DFT results

Tl3TeCl (C2/m) by HISS+SOC => theoretical Eg^dir 1.127 eV